Calculated properties

tetragonal Rh$_2$ScZr [P4/mmm, no. 123], substitutional titanium impurity at the scandium site ($\mathrm{Ti_{Sc}}$), 1 out of 8 by vdW-DF2 → D(E) averaged from about 0.4 eV below to about 0.4 eV above E$_F$ 0.899 states/eV per atom
2Ha-tantalum(IV) selenide, substitutional tellurium impurity at the tantalum site ($\mathrm{Te_{Ta}}$), 1 out of 8 by r²SCAN (remark: doubtful: the cells may differ in a second way, such as a distortion that only some of them made, so their differences needn't come from the stated change) → D(E) averaged from about 0.4 eV below to about 0.4 eV above E$_F$ 0.504 states/eV per atom
orthorhombic ordered Si$_{1.5}$Ge$_{0.5}$C [C222, no. 21] by optB88-vdW → D(E) averaged from about 0.4 eV below to about 0.4 eV above E$_F$ 0.111 states/eV per atom
monoclinic GeLaNNi$_2$ [C2/c, no. 15] by r²SCAN → D(E) averaged from about 0.4 eV below to about 0.4 eV above E$_F$ 0.617 states/eV per atom
tetragonal Ga$_4$V$_2$Zr [I4/mmm, no. 139], substitutional tantalum impurity at the zirconium site ($\mathrm{Ta_{Zr}}$), 1 out of 4 by rev-vdW-DF2 → D(E) averaged from about 0.4 eV below to about 0.4 eV above E$_F$ 0.503 states/eV per atom
NaCl-type gallium monotelluride, substitutional gold impurity at the gallium site ($\mathrm{Au_{Ga}}$), 1 out of 16 by AM05 → D(E) averaged from about 0.4 eV below to about 0.4 eV above E$_F$ 0.379 states/eV per atom
cubic Ca$_3$Ge$_4$Ir$_4$ [I$\bar{4}$3m, no. 217], neutral calcium monovacancy ($\mathrm{V_{Ca}}$), supercell size: 33 atoms by r²SCAN+SOC → D(E) averaged from about 0.4 eV below to about 0.4 eV above E$_F$ 0.427 states/eV per atom
La5Si3O [P63/mcm], B substituting for O, 1 in 4 by TASK (remark: doubtful: the run may have ended in a false, metastable or unconverged electronic or spin state) → D(E) averaged from about 0.4 eV below to about 0.4 eV above E$_F$ 0.413 states/eV per atom
tetragonal InN$_2$Zr [P4/nmm, no. 129] by r²SCAN+SOC → D(E) averaged from about 0.4 eV below to about 0.4 eV above E$_F$ 0.169 states/eV per atom
orthorhombic B$_6$FeNi$_5$ [Amm2, no. 38], neutral iron antisite on the nickel site ($\mathrm{Fe_{Ni}}$) (site 2 of 3), supercell size: 36 atoms by HISS → D(E) averaged from about 0.4 eV below to about 0.4 eV above E$_F$ 0.170 states/eV per atom, spin polarization ratio near the Fermi energy 7.92 %, net magnetic moment of the simulation cell (spin only) 8.653 μB, maximum site-projected spin moment 2.457 μB
tetragonal NiTi$_2$W [P4/mmm, no. 123], neutral tungsten monovacancy ($\mathrm{V_{W}}$), supercell size: 32 atoms by mTASK → D(E) averaged from about 0.4 eV below to about 0.4 eV above E$_F$ 0.848 states/eV per atom
tetragonal Hf$_2$MgPd$_9$ [P4/mmm, no. 123] by GGA-PBEsol → D(E) averaged from about 0.4 eV below to about 0.4 eV above E$_F$ 0.548 states/eV per atom
hexagonal Nb$_3$S$_4$ [P6$_3$/m, no. 176], substitutional rhodium impurity at the niobium site ($\mathrm{Rh_{Nb}}$), 1 out of 12 by GGA-PBEsol → D(E) averaged from about 0.4 eV below to about 0.4 eV above E$_F$ 0.438 states/eV per atom
cubic double perovskite Ba$_2$CaO$_6$Re, substitutional lanthanum impurity at the barium site ($\mathrm{La_{Ba}}$), 1 out of 8 by vdW-DF-cx → D(E) averaged from about 0.4 eV below to about 0.4 eV above E$_F$ 0.529 states/eV per atom
orthorhombic Ge$_3$Mg$_4$SnSr$_2$ [C222, no. 21] by r²SCAN+SOC (remark: doubtful) → D(E) averaged from about 0.4 eV below to about 0.4 eV above E$_F$ 0.178 states/eV per atom
beta1-AlCu$_3$ [Fm$\bar{3}$m, no. 225], substitutional cadmium impurity at the aluminum site ($\mathrm{Cd_{Al}}$), 1 out of 8 by LDA → D(E) averaged from about 0.4 eV below to about 0.4 eV above E$_F$ 0.261 states/eV per atom
monoclinic AuCaZn$_3$ [C2/c, no. 15] by HSE → D(E) averaged from about 0.4 eV below to about 0.4 eV above E$_F$ 0.381 states/eV per atom
1T-NbSe2 [P-3m1] by BEEF-vdW → D(E) averaged from about 0.4 eV below to about 0.4 eV above E$_F$ 0.555 states/eV per atom
Sc3Ni4P4 [C2/m], neutral P vacancy (9-fold site), 33-atom cell by HSE → D(E) averaged from about 0.4 eV below to about 0.4 eV above E$_F$ 0.289 states/eV per atom
trigonal Au$_2$In$_3$PtSc$_3$ [P31m, no. 157], substitutional magnesium impurity at the indium site ($\mathrm{Mg_{In}}$), 1 out of 9 by r²SCAN+SOC → D(E) averaged from about 0.4 eV below to about 0.4 eV above E$_F$ 0.473 states/eV per atom
hexagonal Pd$_6$Si$_4$Sr [P$\bar{6}$m2, no. 187], neutral palladium monovacancy ($\mathrm{V_{Pd}}$) (11-fold site), supercell size: 33 atoms by GGA-PBEsol → D(E) averaged from about 0.4 eV below to about 0.4 eV above E$_F$ 0.389 states/eV per atom
SrPd3Au2 [P6/mmm], La substituting for Sr, 1 in 6 by r²SCAN+rVV10 → D(E) averaged from about 0.4 eV below to about 0.4 eV above E$_F$ 0.488 states/eV per atom
tetragonal Ge$_2$LaMgRu$_2$ [P4mm, no. 99], substitutional copper impurity at the ruthenium site ($\mathrm{Cu_{Ru}}$), 1 out of 8 by r²SCAN+rVV10 → D(E) averaged from about 0.4 eV below to about 0.4 eV above E$_F$ 0.489 states/eV per atom
TiIr3 [P63/mmc], V substituting for Ti, 1 in 6 by r²SCAN+SOC → D(E) averaged from about 0.4 eV below to about 0.4 eV above E$_F$ 0.782 states/eV per atom
trigonal InSbSn [P3m1, no. 156], substitutional gallium impurity at the tin site ($\mathrm{Ga_{Sn}}$), dopant: Ga, 25% by HSEsol → D(E) averaged from about 0.4 eV below to about 0.4 eV above E$_F$ 0.317 states/eV per atom
La3Te4 [I-43d], neutral Te vacancy, 28-atom cell by SOGGA → D(E) averaged from about 0.4 eV below to about 0.4 eV above E$_F$ 0.784 states/eV per atom
Pt5S4Se5Te [P3m1] by SOGGA → D(E) averaged from about 0.4 eV below to about 0.4 eV above E$_F$ 0.283 states/eV per atom
tetragonal V$_8$Zn [I4/mmm, no. 139], neutral vanadium monovacancy ($\mathrm{v_{V}}$) (next to 12 V and 2 Zn), supercell size: 27 atoms by r²SCAN → D(E) averaged from about 0.4 eV below to about 0.4 eV above E$_F$ 1.248 states/eV per atom
cubic Ir$_7$W [Fm$\bar{3}$m, no. 225], neutral tungsten antisite on the iridium site ($\mathrm{W_{Ir}}$) (next to 12 Ir), supercell size: 32 atoms by vdW-DF-C09 → D(E) averaged from about 0.4 eV below to about 0.4 eV above E$_F$ 0.765 states/eV per atom
tetragonal Al$_3$CuTi$_4$ [P4/mmm, no. 123], substitutional tin impurity at the aluminum site ($\mathrm{Sn_{Al}}$) (site 2 of 2), 1 out of 12 by r²SCAN → D(E) averaged from about 0.4 eV below to about 0.4 eV above E$_F$ 0.797 states/eV per atom
tetragonal AlMo$_6$Pt [P$\bar{4}$m2, no. 115], neutral molybdenum antisite on the platinum site ($\mathrm{Mo_{Pt}}$), supercell size: 32 atoms by optB88-vdW → D(E) averaged from about 0.4 eV below to about 0.4 eV above E$_F$ 0.726 states/eV per atom
Zr2PtSi2 [P4/mbm], Au substituting for Pt, 1 in 6 by GGA-PBEsol → D(E) averaged from about 0.4 eV below to about 0.4 eV above E$_F$ 0.432 states/eV per atom